Calculated properties

Crystal, Space group, Functional, Result
C2Ca2Mn2N, #12, r2SCAN, modulus of the nitrogen nuclear quadrupole coupling e²Qq/h 0.491 MHz; highest N NQR frequency 0.454 MHz
ZrRuB4, Pbam, r2SCAN, modulus of the ruthenium nuclear quadrupole coupling e²Qq/h 9.42 MHz; highest Ru NQR frequency 2.80 MHz
CaF7Sr2, #12, r2SCAN, modulus of the calcium nuclear quadrupole coupling e²Qq/h 1.65 MHz; highest Ca NQR frequency 0.353 MHz
F5GaMn, #71, r2SCAN+U, modulus of the gallium nuclear quadrupole coupling e²Qq/h 9.14 MHz; highest Ga NQR frequency 5.11 MHz
Gd2MgO2Se2, #137, r2SCAN, modulus of the magnesium nuclear quadrupole coupling e²Qq/h 3.14 MHz; highest Mg NQR frequency 0.941 MHz; principal EFG component V_zz at the O site 0.89 ×10²¹ V/m²; O quadrupolar asymmetry parameter η_Q 0.11; modulus of the oxygen nuclear quadrupole coupling e²Qq/h 0.551 MHz; highest O NQR frequency 0.165 MHz
MoRu3Sc2, #65, r2SCAN, modulus of the molybdenum nuclear quadrupole coupling e²Qq/h 0.794 MHz; highest Mo NQR frequency 0.236 MHz
Bi2CsNaPt, #63, r2SCAN+rVV10, modulus of the sodium nuclear quadrupole coupling e²Qq/h 2.75 MHz; highest Na NQR frequency 1.40 MHz; principal EFG component V_zz at the Bi site 52.9 ×10²¹ V/m²; Bi quadrupolar asymmetry parameter η_Q 0.19; modulus of the bismuth nuclear quadrupole coupling e²Qq/h 540 MHz; highest Bi NQR frequency 89.7 MHz
CaCrO4·H2O, #61, r2SCAN, modulus of the chromium nuclear quadrupole coupling e²Qq/h 6.78 MHz; highest Cr NQR frequency 3.57 MHz
Ca2KN4Re, #31, r2SCAN, modulus of the calcium nuclear quadrupole coupling e²Qq/h 3.25 MHz; highest Ca NQR frequency 0.686 MHz; principal EFG component V_zz at the Re site 9.32 ×10²¹ V/m²; Re quadrupolar asymmetry parameter η_Q 0.49; modulus of the rhenium nuclear quadrupole coupling e²Qq/h 437 MHz; highest Re NQR frequency 126 MHz
Co2ScZr2, #127, r2SCAN, modulus of the zirconium nuclear quadrupole coupling e²Qq/h 25.2 MHz; highest Zr NQR frequency 7.40 MHz; principal EFG component V_zz at the Co site 5.12 ×10²¹ V/m²; Co quadrupolar asymmetry parameter η_Q 0.06; modulus of the cobalt nuclear quadrupole coupling e²Qq/h 52.0 MHz; highest Co NQR frequency 11.1 MHz
AsBa4OSb, #107, r2SCAN+rVV10, modulus of the arsenic nuclear quadrupole coupling e²Qq/h 25.8 MHz; highest As NQR frequency 12.9 MHz; principal EFG component V_zz at the O site 2.52 ×10²¹ V/m²; O quadrupolar asymmetry parameter η_Q 0.00; modulus of the oxygen nuclear quadrupole coupling e²Qq/h 1.56 MHz; highest O NQR frequency 0.467 MHz
Sr2CrO3Br, P4/nmm, r2SCAN+U+rVV10, modulus of the bromine nuclear quadrupole coupling e²Qq/h 32.7 MHz; highest Br NQR frequency 16.4 MHz
Ca2N2Ni3, #64, r2SCAN, modulus of the nitrogen nuclear quadrupole coupling e²Qq/h 0.737 MHz; highest N NQR frequency 0.686 MHz
Cu2HgO, #141, r2SCAN, modulus of the oxygen nuclear quadrupole coupling e²Qq/h 2.69 MHz; highest O NQR frequency 0.808 MHz
KSbF6, P42/mcm, r2SCAN, modulus of the antimony nuclear quadrupole coupling e²Qq/h 14.6 MHz; highest Sb NQR frequency 4.30 MHz
BrNiO, #129, r2SCAN+U+rVV10, modulus of the oxygen nuclear quadrupole coupling e²Qq/h 3.33 MHz; highest O NQR frequency 1.00 MHz; principal EFG component V_zz at the Br site -31.9 ×10²¹ V/m²; Br quadrupolar asymmetry parameter η_Q 0.03; modulus of the bromine nuclear quadrupole coupling e²Qq/h 238 MHz; highest Br NQR frequency 119 MHz
CaGeMn, #129, r2SCAN, modulus of the manganese nuclear quadrupole coupling e²Qq/h 9.80 MHz; highest Mn NQR frequency 2.94 MHz; principal EFG component V_zz at the Ge site 1.53 ×10²¹ V/m²; Ge quadrupolar asymmetry parameter η_Q 0.00; modulus of the germanium nuclear quadrupole coupling e²Qq/h 7.26 MHz; highest Ge NQR frequency 1.21 MHz
RbKIn2I4, P2/m, r2SCAN+rVV10, modulus of the potassium nuclear quadrupole coupling e²Qq/h 0.329 MHz; highest K NQR frequency 0.173 MHz
La4N2S, #12, r2SCAN, modulus of the sulfur nuclear quadrupole coupling e²Qq/h 1.99 MHz; highest S NQR frequency 1.03 MHz
GeNi2Zr2, #15, r2SCAN, modulus of the nickel nuclear quadrupole coupling e²Qq/h 10.1 MHz; highest Ni NQR frequency 5.11 MHz; principal EFG component V_zz at the Ge site -2.66 ×10²¹ V/m²; Ge quadrupolar asymmetry parameter η_Q 0.19; modulus of the germanium nuclear quadrupole coupling e²Qq/h 12.6 MHz; highest Ge NQR frequency 2.09 MHz
HfTiTa2B4, Pmm2, r2SCAN, modulus of the titanium nuclear quadrupole coupling e²Qq/h 11.2 MHz; highest Ti NQR frequency 2.39 MHz
As2BaO7Zn, #14, r2SCAN, modulus of the zinc nuclear quadrupole coupling e²Qq/h 17.6 MHz; highest Zn NQR frequency 5.10 MHz
ordered Cs2RbSb0.5As0.5, #187, r2SCAN+rVV10, modulus of the arsenic nuclear quadrupole coupling e²Qq/h 6.73 MHz; highest As NQR frequency 3.37 MHz
GeRbScTe3, #11, r2SCAN+rVV10, modulus of the scandium nuclear quadrupole coupling e²Qq/h 3.84 MHz; highest Sc NQR frequency 0.783 MHz; principal EFG component V_zz at the Ge site -5.89 ×10²¹ V/m²; Ge quadrupolar asymmetry parameter η_Q 0.45; modulus of the germanium nuclear quadrupole coupling e²Qq/h 27.9 MHz; highest Ge NQR frequency 4.58 MHz